Computed values

According to MACE-MPA-0 (machine-learned potential), Y$_6$AlGaN$_2$ (Fm-3m) has an enthalpy of formation of -0.98 eV atom⁻¹.

At the MACE-MPA-0 (machine-learned potential) level, LiCd$_2$AlO$_4$ (I-42m) (remark: without LO-TO splitting) shows a highest-frequency Γ mode without LO–TO splitting of 645 cm⁻¹.

According to r²SCAN, Na$_2$AcScSe$_4$ (P2/m) (remark: without LO-TO splitting) has a highest-frequency Γ mode without LO–TO splitting of 233 cm⁻¹.

At the SOGGA11-X level, Cd$_2$GaPN$_4$ (Pmn2$_1$) shows a calculated electronic band gap of 4.01 eV.

According to HSEsol, CaAu$_2$Se$_2$ (P-3m1) has a volume per atom of 23.3 Å³/atom.

At the r²SCAN level, InTaO$_4$ (indium tantalate) (Cmmm) (shear strain of +4.5% between the [010] and [100] directions) shows a total energy per atom referenced to zero strain of 2.357 meV per atom and a shear stress σ$_s$ of 1.374 GPa.

At the HISS level, Sn$_4$PbS$_2$Se$_3$ (Imm2) (1 GPa) shows a volume per atom of 26.5 Å³/atom.

According to r²SCAN, ScLaPt2Al2 (P-3m1) (at 8 GPa) has a N(E) within ~0.2 eV of E$_F$ of 0.582 states/eV per atom.

According to HSE06+BSE, Y2O2Se (P-3m1) (+3.6% biaxial strain in the (0001) plane, other dimensions held) has a n(589 nm) with excitonic effects of 2.344.

According to DD-RSH-CAM, CsRbMg3SiAs4 (P2) (+3% shear strain between [010] and [100]) has a calculated electronic band gap of 2.06 eV.

At the GGA-PBEsol level, rock-salt lithium chloride (remark: doubtful) shows a harmonic mean of the directional hole effective masses of 1.108 m0.

At the GGA-PBEsol level, In2Al3Sb5 (R3m) shows a volume per atom of 31.2 Å³/atom.

At the r²SCAN level, MgH$_4$O$_2$I$_2$ (C2/m) (remark: without LO-TO splitting) shows a highest-frequency Γ mode without LO–TO splitting of 3586 cm⁻¹.

At the r²SCAN level, RbClF$_2$ (R-3m) shows a mass density of 2.551 g/cm3, a mean NN distance of 2.110 Å, a lattice constant a of 4.649 Å, a lattice constant c of 16.58 Å and a mean bond length between the Rb site and its 6 nearest neighbours of 2.829 Å.

At the HSE level, Bi$_2$S$_3$ (bismuth trisulfide) (P2$_1$/m) (remark: doubtful: it relaxed to a cell whose proportions differ from the given one's by over 8%) shows a lowest q = 0 optical phonon frequency ν$_{opt}$ (minus sign if imaginary) of 38.69 cm⁻¹.

According to PET-MAD-S 1.6 (machine-learned potential), Nb$_4$SnC$_2$P (P-6m2) has a B$_0$ of 159 GPa.